First-principles data

At the r²SCAN level, AlC2V (R3m) shows a conduction-band effective mass of 0.64 m_e.